First-principles data

rev-vdW-DF2 gives the band of the Si-N stretch of NH2 bonded to Si (3 modes per cell) at the reacting site before the step N-H* + Hf(NEtMe)4 → N-Hf(NEtMe)3* + HNEtMe on α-cristobalite SiO2(101) with 4.9 NH2 per nm² (1.6 nm² cell) (remark: not checked against measurements; one of several forms of this termination) a per-cell infrared absorption intensity for light polarized normal to the surface of 140 km/mol.